Calculated properties

Compound, Symmetry, Functional, Result
RbVBr3, C2221, r2SCAN+rVV10, formation enthalpy -1.57 eV atom⁻¹
Ag2 Hg1 I4, "P-42m, #111", r2SCAN+rVV10, formation enthalpy -0.29 eV atom⁻¹
Hf3Nb2Ga3Si, P63/mcm, r2SCAN meta-GGA, formation enthalpy -0.58 eV atom⁻¹
Cl6 Cr1 Rb2 Ti1, "C2/c, #15", r2SCAN+U+rVV10, volume 26.2 Å³/atom